First-principles data

[r2SCAN] Al2CuIr2MnV2 [P-4m2]: log-log slope of magnetic moment versus volume = 1.73, modulus of hydrostatic compression = 191 GPa
[r2SCAN] SnPd2Ti2 [R-3m]: log-log slope of magnetic moment versus volume = 0.65, modulus of hydrostatic compression = 146 GPa
[r2SCAN] W2Ta4Ti5 [P-1]: log-log slope of magnetic moment versus volume = 9.88, modulus of hydrostatic compression = 157 GPa
[r2SCAN] HfCrN2 [I41/amd]: log-log slope of magnetic moment versus volume = 0.82, modulus of hydrostatic compression = 238 GPa
[r2SCAN] Ho2In [P63/mmc] (remark: 4f moments left out): log-log slope of magnetic moment versus volume = 0.00, modulus of hydrostatic compression = 58.9 GPa
[r2SCAN] InZnTi3 [C2/m]: log-log slope of magnetic moment versus volume = 4.17, modulus of hydrostatic compression = 102 GPa
[r2SCAN] Ga3Co4Ti2 [P-3m1]: log-log slope of magnetic moment versus volume = 1.37, modulus of hydrostatic compression = 158 GPa
[r2SCAN] Cu2Gd4O [I4/mmm]: log-log slope of magnetic moment versus volume = 0.14, modulus of hydrostatic compression = 72.7 GPa
[r2SCAN] Fe3LaSi2 [P63/mmc]: log-log slope of magnetic moment versus volume = 1.09, modulus of hydrostatic compression = 110 GPa
[r2SCAN] GaV5Ge2 [I4/mcm]: log-log slope of magnetic moment versus volume = 5.03, modulus of hydrostatic compression = 140 GPa
[r2SCAN] Al2Pt9Mo [P4/mmm]: log-log slope of magnetic moment versus volume = 1.10, modulus of hydrostatic compression = 254 GPa
[r2SCAN] Ti4FeZn3 [P4/mmm]: log-log slope of magnetic moment versus volume = 1.87, modulus of hydrostatic compression = 121 GPa
[r2SCAN] In4ZrY3 [P4/mmm]: log-log slope of magnetic moment versus volume = 0.74, modulus of hydrostatic compression = 67.0 GPa
[r2SCAN] Mg2ScLa3 [P4/mmm]: log-log slope of magnetic moment versus volume = 6.18, modulus of hydrostatic compression = 34.2 GPa
[r2SCAN+U] Ba7Fe(BO3)6 [R-3]: log-log slope of magnetic moment versus volume = 0.34, modulus of hydrostatic compression = 64.6 GPa
[r2SCAN] CrAs [P63/mmc]: log-log slope of magnetic moment versus volume = 0.79, modulus of hydrostatic compression = 102 GPa